Task: estimate the PBEsol result for Zn<sub>2</sub>Pt<sub>4</sub>HfY in P-6m2.
Answer: B<sub>0</sub> 162 GPa

Q: What does PBEsol give for Ga5P3As2 in R3m?
A: The B<sub>0</sub> is 78 GPa.